added calcium atom in borosilicate glass with B:Si = 4:15, charge +2, mean over cells' lowest sites by DFT-r2SCAN (remark: this method missed its lab check; the glass is a bond-switching model) -> nearest-neighbour distance from Ca 2.40 angstrom
an extra Ca atom in amorphous Al3O3N, charge 0, mean over cells' lowest sites by DFT-r2SCAN (remark: this method missed its lab check; a learned potential made the glass) -> nearest-neighbour distance from Ca 2.17 angstrom